Calculated properties

zinc-blende ZnS(110) with one H2S per top Zn, two thirds intact and one third split into SH and H, etch step *Zn + *SH + HI(g) → *Zn-I + H2S(g) (HI turning SH into H2S), 1.22 nm² slab cell by r2SCAN+rVV10 -> Zn-I distance in the product between the atoms that were meant to bond 4.65 Å